{"formula": "perovskite NdGaO3", "case": "stress-free, space group Pnma, pseudocubic axes a ≤ b ≤ c, single domain at 0 K and fixed strain", "xc": "DFT-LDA", "lowest principal static permittivity": 18.9, "middle principal static permittivity": 19.8, "highest principal static permittivity": 20.3}